Calculated properties

The (100) surface of Zr2InAl (I-4m2) (4.1 Å film) was studied in HSE06 hybrid DFT, where its calculated band-gap energy equals 0.0 eV. Pb4Sn2Te3Se3 (C2/m) was studied in PET-OMAD-S (machine-learned potential), where its average volume per atom equals 30 Å³/atom. W substituting for Ta in TaRhAl2 (P4/mmm) (1 in 8) was studied in r2SCAN meta-GGA, where its D(E) averaged from about 0.4 eV below to about 0.4 eV above E<sub>F</sub> equals 0.326 states/eV per atom. HCuOF (P2<sub>1</sub>/c) was studied in DFT-LDA (remark: doubtful: the run may have ended in a false, metastable or unconverged electronic or spin state), where its maximum spin magnetic moment on a single atom equals 0.000 μB. CaAu<sub>4</sub>Al<sub>8</sub> (I4/mmm) was studied in r2SCAN meta-GGA (remark: doubtful), where its c lattice constant equals 5.619 angstrom. 4Hb-TaSe<sub>2</sub> (P6<sub>3</sub>/mmc) was studied in DFT-LDA, where its D(E) averaged from about 0.4 eV below to about 0.4 eV above E<sub>F</sub> equals 0.533 states/eV per atom. Hf3Co2Cu2Au (Ama2) was studied in r2SCAN meta-GGA, where its ρ equals 12.89 g/cc, its average nearest-neighbor distance ⟨d<sub>NN</sub>⟩ equals 2.574 angstrom, its lattice constant a equals 6.334 angstrom, its cell length b equals 11.71 angstrom, its c lattice constant equals 6.792 angstrom and its average nearest-neighbor distance around Au (CN = 12) equals 2.901 angstrom. A (11-20) slab of CoPd (P-6m2) (5.3 Å film) was studied in HSE12s, where its calculated band-gap energy equals 0.0 eV. Experiment gives bulk Pd0.5Co0.5 (alloy) a band gap of 0 eV (metallic, no gap). Within optB86b-vdW, CrPd<sub>2</sub>Au (P4/mmm) is found to have a D(E) averaged from about 0.4 eV below to about 0.4 eV above E<sub>F</sub> of 0.969 states/eV per atom, a spin polarisation of the electronic states near the Fermi level of 69.09 % and a maximum spin magnetic moment on a single atom of 3.256 μB. Within WC, a (110) slab of IrGaGe<sub>2</sub> (Cmcm) (10.7 Å film) is found to have a calculated band-gap energy of 0.0 eV. Within DFT (PBEsol), Rh substituting for Nb in fergusonite YNbO<sub>4</sub> (1 in 4) is found to have a net spin magnetisation per cell of 2 μB and a maximum spin magnetic moment on a single atom of 0.860 μB. Lu5Si3 (P63/mcm) was studied in r2SCAN+D3(BJ)+SOC, where its D(E) averaged from about 0.4 eV below to about 0.4 eV above E<sub>F</sub> equals 0.467 states/eV per atom. O substituting for S in BaAg<sub>2</sub>SiSTe<sub>3</sub> (P1) (1 in 4) was studied in HSEsol, where its calculated largest E<sub>g</sub> near the Fermi energy equals 1.420 eV and its calculated E<sub>LUMO</sub> − E<sub>HOMO</sub> equals 1.420 eV. Be substituting for Al in WAl12 (Im-3) (8.33% Be) was studied in v2-sregTM, where its D(E) averaged from about 0.4 eV below to about 0.4 eV above E<sub>F</sub> equals 0.419 states/eV per atom. A (101) slab of Co<sub>2</sub>ZnAl<sub>3</sub> (P4/mmm) (8.2 Å film) was studied in HSE06 hybrid DFT, where its total magnetic moment per atom equals 0.4 Bohr magnetons per atom. BaPdNiZn (R3m) was studied in DFT (PBEsol), where its formation energy from the elements equals -0.3 eV atom⁻¹. Within r2SCAN meta-GGA, the (010) surface of Sc2HfPd3Ge3 (Amm2) (11.6 Å film) is found to have a D(E) averaged from about 0.2 eV below to about 0.2 eV above E<sub>F</sub> of 0.444 states/eV per atom. Within BEEF-vdW, Cd substituting for Zn (next to 4 Au and 4 Zn) in ZrAuZn<sub>2</sub> (F-43m) (1 in 16) (remark: doubtful: it includes the strain energy of another functional's geometry) is found to have an energy of substitution of 0.2 eV. Within HSE06 hybrid DFT, a (100) slab of Ga<sub>3</sub>NAsSb (Imm2) (5.6 Å film) is found to have a calculated lowest direct bandgap of 0.475 eV. Within PET-OMAD-S (machine-learned potential), a (101) slab of Zr<sub>5</sub>Ga<sub>3</sub> (I4/mcm) (7.2 Å film) is found to have a surface energy σ of 1.7 J/m². B substituting for C (site 1 of 3) in Ti<sub>2</sub>W<sub>2</sub>AlC<sub>3</sub> (P6<sub>3</sub>mc) (16.7% B) was studied in DFT (PBEsol), where its D(E) averaged from about 0.4 eV below to about 0.4 eV above E<sub>F</sub> equals 0.256 states/eV per atom. L12 MnNi3 (Pm-3m) was studied in DFT-LDA, where its D(E) averaged from about 0.4 eV below to about 0.4 eV above E<sub>F</sub> equals 1.278 states/eV per atom, its spin polarisation of the electronic states near the Fermi level equals 23.22 % and its maximum spin magnetic moment on a single atom equals 2.895 μB. As measured, it has an ordered moment of 3.18 μB (for Mn, ordered alloy, average Mn moment). Within DFT (PBEsol), a neutral Ir vacancy defect in YIrInGa<sub>4</sub> (P4/mmm) (28-atom cell) is found to have a D(E) averaged from about 0.4 eV below to about 0.4 eV above E<sub>F</sub> of 0.335 states/eV per atom. Within PET-OMat-S (machine-learned potential), Al substituting for Co in L12 CoPt<sub>3</sub> (1 in 8) is found to have an energy of substitution of -2.3 eV. Within DFT-LDA, a (10-10)-oriented film of Ba<sub>2</sub>LaAg<sub>6</sub> (about 7 Å thick ({11-20} on the underlying hexagonal axes), with Hg for the outermost Ag) (remark: doubtful) is found to have a D(E) averaged from about 0.2 eV below to about 0.2 eV above E<sub>F</sub> of 0.909 states/eV per atom. Nb substituting for Mo (site 1 of 3) in TiMo<sub>3</sub>Al<sub>12</sub> (Cm) (1 in 6) was studied in DFT (PBEsol) (remark: doubtful: the average over energy may be far from the value at the Fermi level itself, and can even change the other way), where its D(E) averaged from about 0.4 eV below to about 0.4 eV above E<sub>F</sub> equals 0.397 states/eV per atom. ZrTi2V2N5 (R-3m) was studied in r2SCAN meta-GGA, where its lattice constant a equals 3.009 angstrom and its c lattice constant equals 36.83 angstrom. A neutral P vacancy (site 5 of 5) in In6P5As (Pm) (24-atom cell) was studied in HSE06 hybrid DFT, where its calculated largest E<sub>g</sub> near the Fermi energy equals 0.373 eV and its calculated E<sub>LUMO</sub> − E<sub>HOMO</sub> equals 0.000 eV. Within DFT (PBEsol), the (11-20) surface of BaMnP2Se8 (P-3) (9.1 Å film) is found to have a work function of 5.3 eV. Ti<sub>2</sub>NiAs (P2<sub>1</sub>/m) was studied in r2SCAN meta-GGA, where its lattice constant a equals 4.994 angstrom, its cell length b equals 3.564 angstrom, its c lattice constant equals 7.087 angstrom, its ρ equals 6.418 g/cc, its average nearest-neighbor distance ⟨d<sub>NN</sub>⟩ equals 2.446 angstrom and its lattice angle β of the conventional cell equals 109.8 degrees. Zn substituting for Mg in MgCuSnS<sub>4</sub> (Imma) (1 in 4) was studied in MACE-MPA-0 (machine-learned potential), where its energy of substitution equals 1.4 eV. Within r2SCAN meta-GGA, a neutral Rh vacancy defect in Mo<sub>2</sub>RhNi (Pmmm) (32-atom cell) is found to have an average nearest-neighbor outward relaxation at the defect site of -0.043 angstrom and a maximum host-atom displacement of 0.081 angstrom.